DFT results

[r2SCAN+rVV10] Bi1 Cs1 O2 [Pma2]: magnetic moment = 0.00 μB/atom
[DFT-HSE06] MgCN2 [R-3m] (remark: without LO-TO splitting): highest zone-center phonon = 2155 cm-1
[DFT-r2SCAN] Ag1 Ca1 Pd1 [Pnma]: density = 6.67 g/cm³, energy above competing phases = 34 meV/atom, cohesive energy = 3.50 eV/atom, states at Fermi level = 0.32 per eV per atom
[DFT-r2SCAN] bismuth phosphate [C2]: formation energy = -2.07 eV/atom [experiment: BiPO4 (monoclinic, P21/c): formation enthalpy = -1173 kJ/mol, or -2.026 eV/atom]